adsorbate-free Rh (111) facet, surface Rh atom (bonded to 9 Rh, and to C of the adsorbate; level with the adsorbate-free surface's top heavy atom; one of 3 alike) beside intact adsorbed CH3, coverage 1.01 × 10¹⁴ cm⁻² by r²SCAN ΔSCF on r²SCAN+rVV10 geometries -> core-level Rh 3d5/2 binding energy (from the Fermi level, calibrated to one measured line) 306.96 eV, core-level Rh 3d5/2 binding-energy shift (relative to the substrate's own line) -0.26 eV, initial-state part of the Rh 3d5/2 shift (relative to the substrate's own line) -0.33 eV, final-state (screening) part of the Rh 3d5/2 shift (relative to the substrate's own line) 0.07 eV